First-principles data

Calculations on a freestanding sheet of HfSnPtS6 (P312) (1 layer) with HSE06 (remark: doubtful: it includes the strain energy of another functional's geometry) yield an energy of formation of -0.8 eV per atom.
Calculations on a neutral vacancy on the Hg sublattice (V_Hg) in CdHgSeTe (R3m) (28-atom cell) with r2SCAN yield a mean outward shift of the defect site's first shell of neighbours of -0.134 Å and a largest shift of a host atom of 0.253 Å.
Calculations on WNbCr2C3 (Cm) with HSEsol yield a density of states within about 0.4 eV of the Fermi level of 0.312 states/eV per atom, a spin polarisation near the Fermi level of -9.74 % and a largest spin moment on one atom of 2.317 μB.
Calculations on a neutral Se-on-Ag antisite in Ag2CoSn3Se8 (R-3m) (28-atom cell) with r2SCAN yield a density of states within about 0.4 eV of the Fermi level of 0.212 states/eV per atom, a spin polarisation near the Fermi level of 1.19 %, a net spin moment of the cell of 0.828 μB and a largest spin moment on one atom of 0.749 μB.
Calculations on neutral interstitial Au (Au_i) in Au2Ni3Sn2 (R-3m) (28-atom cell) with r²SCAN+rVV10 yield a density of states within about 0.4 eV of the Fermi level of 0.434 states/eV per atom.
Calculations on the (1 0 0) surface plane of SrMoNiP2 (I-4m2) (7.8 Å film) with HISS yield a work function of 3.9 eV.
With r2SCAN, we obtain for a neutral Ga-on-As antisite (site 4 of 5) in In7GaP3As5 (P1) (32-atom cell) a mean outward shift of the defect site's first shell of neighbours of -0.008 Å and a largest shift of a host atom of 0.087 Å.
Calculations on the (11-20) surface plane of CsAcS2 (R-3m) (8.9 Å film) with PBEsol yield an electron affinity of 1.7 eV.
With MACE-MPA-0 (machine-learned potential), we obtain for the (10-10) surface plane of CoMoAs2 (P63/mmc) (8.9 Å film) a surface energy of 1.3 J/m².
Calculations on NbWMo2 (Immm) with PET-OMAD-S (machine-learned potential) yield a lowest optical phonon at the zone centre (negative if imaginary) of 158.6 cm⁻¹.
With r2SCAN, we obtain for a neutral Mn interstitial in MnAt2 (C2/m) (36-atom cell) (remark: doubtful: the moment doesn't fit the electron count, so bands are partly filled on this k-mesh) a net spin moment of the cell of 4.389 μB and a largest spin moment on one atom of 4.620 μB.
With WC, we obtain for Ta4PtNi (P4/mcc) a density of states within about 0.4 eV of the Fermi level of 0.893 states/eV per atom.